First-principles data

- gas-phase reaction PH2(NHtBu) → PH + tBuNH2: transition-state theory on r²SCAN-D4//PBE0-D3(BJ) (remark: not checked against measurements; the products need a change of spin) log10 k∞ (s⁻¹) at 200 °C -10.4, log10 k∞ (s⁻¹) at 300 °C -6.3, log10 k∞ (s⁻¹) at 400 °C -3.4
- wurtzite Al<sub>0.67</sub>Sc<sub>0.33</sub>N containing 16.7 at.% yttrium relative to total cations, (0001) film, equibiaxial strain 0%, one SQS realization, cell contents Al<sub>24</sub>Sc<sub>16</sub>Y<sub>8</sub>N<sub>48</sub>: r²SCAN+rVV10 (remark: not checked against measurements) a-axis lattice parameter 3.404 angstrom, unit-cell parameter c 5.007 angstrom